Calculated properties

formula  space group  system  functional  result
ordered ScIn0.5Ga0.5O3  R3  -  PBEsol  electron effective mass 0.46 electron masses
TiMo2ReS8  P3m1  +3% biaxial strain in the (0001) plane, other dimensions held  WC  largest spin moment on one atom 0.000 μB